Calculated properties

According to r2SCAN meta-GGA, Hf2Zr3TiFeSe2 (space group Cm) has a Hf–neighbour distance averaged over the 2 closest atoms of 2.628 angstrom and a Ti–neighbour distance averaged over the 2 closest atoms of 2.806 angstrom.